Within PET-OMat-S (machine-learned potential), monoclinic Pb5S4SeSnTe in Pm is found to have a bulk modulus of 33 GPa.